rev-vdW-DF2 run on adsorbed CH3C(CH)CH on Mo(110) finished: shortest C–Mo bond length between adsorbate and surface = 2.17 Å, max. C-H bond length (adsorbate) = 1.13 Å, longest C-C bond length in the adsorbate = 1.51 Å